First-principles data

titanium aluminum carbide Ti<sub>2</sub>AlC (P6<sub>3</sub>/mmc), chromium diffusing by the vacancy mechanism, substitutional on the Al site, paired with V_Al; PBEsol on r2SCAN geometries (remark: the same calculation in r2SCAN missed its lab check); E<sub>a</sub> for diffusion at constant c<sub>v</sub> 0.76 eV